{"formula": "Ta4SrO11", "sg": "P6322, hexagonal", "case": "lead replacing tantalum (Pb_Ta) (site 2 of 2), 1 in 8", "xc": "MACE-MPA-0 (machine-learned potential)", "energy of substitution [eV]": 8.15}